{"formula": "trigonal Lu3Sb2S", "sg": "P-3m1, No. 164", "xc": "HSE", "volume [Å³ per atom]": 25.2}
{"formula": "Mg2Cd3Se5", "sg": "R3m", "xc": "GGA-PBEsol", "volume [Å³ per atom]": 27.3}
{"formula": "spinel ZnGa2O4", "sg": "Fd-3m, No. 227", "xc": "PET-OMat-S (machine-learned potential)", "volume [Å³ per atom]": 10.8}
{"formula": "orthorhombic IrSi2", "sg": "Pnnm, No. 58", "xc": "HSE12s", "volume [Å³ per atom]": 15.3}